DFT results

r2SCAN run on Co₃Ge in Pm3̄m, cubic (remark: doubtful: the cells may be in different spin or electronic states, so their differences needn't come from the stated change) finished: DOS near E_F (about ±0.4 eV) = 1.083 states/eV per atom, spin polarization near the Fermi level = -59.15 %, highest spin magnetic moment among all atomic sites = 1.715 Bohr magnetons
r2SCAN run on Ti₈Mo₂NiPt in I4/mmm, tetragonal, (100) biaxial strain, ε = +1.5% finished: DOS near E_F (about ±0.4 eV) = 1.268 states/eV per atom, total energy per atom referenced to zero strain = 4.225 meV atom⁻¹, average of the two in-plane principal stresses (tension taken as positive) = 2.672 GPa